Computed values

## ZrTiAs2 (space group P-3m1)
r2SCAN results
bulk modulus K: 125 GPa